Simulation summary

La3S2F2 (space group R-3m) by r2SCAN -> net spin moment 0.0 μ_B/atom